First-principles data

compound, space group, system, functional, result
Ca2Rh, I4/mcm, -, PBEsol+DMFT, max. long-lived d moment (PM state) 0.000 μ_B; largest instantaneous d-electron local moment 0.908 μ_B; quasiparticle mass enhancement factor m*/m_b 1.024
LaCo2Al, R-3m, -, PBEsol+DMFT, max. long-lived d moment (PM state) 0.485 μ_B; largest instantaneous d-electron local moment 1.480 μ_B; quasiparticle mass enhancement factor m*/m_b 1.666
Fe9Al2Zn, P-3m1, -, PBEsol+DMFT, max. long-lived d moment (PM state) 1.783 μ_B; largest instantaneous d-electron local moment 2.319 μ_B
MnCoSi2, P4/mmm, -, PBEsol+DMFT, max. long-lived d moment (PM state) 0.086 μ_B; largest instantaneous d-electron local moment 1.714 μ_B; quasiparticle mass enhancement factor m*/m_b 1.208
TiAl2Si, I4/mmm, -, PBEsol+DMFT, max. long-lived d moment (PM state) 0.133 μ_B; largest instantaneous d-electron local moment 1.648 μ_B; quasiparticle mass enhancement factor m*/m_b 1.106
Na2Rh, Fm-3m, at 3 GPa, PBEsol+DMFT, max. long-lived d moment (PM state) 0.560 μ_B; largest instantaneous d-electron local moment 0.963 μ_B; quasiparticle mass enhancement factor m*/m_b 2.464
Ti2Au3Ag, P4mm, on the lattice of Sc2Au3Ag, PBEsol+DMFT, max. long-lived d moment (PM state) 0.538 μ_B; largest instantaneous d-electron local moment 1.732 μ_B; quasiparticle mass enhancement factor m*/m_b 1.587
KRhTe2, P-3m1, -, PBEsol+DMFT, max. long-lived d moment (PM state) 0.027 μ_B; largest instantaneous d-electron local moment 1.132 μ_B